DFT results

optPBE-vdW gives orthorhombic Zr<sub>3</sub>Sn (Cmcm, #63) a density of states within about 0.2 eV of the Fermi level of 0.795 states/eV per atom.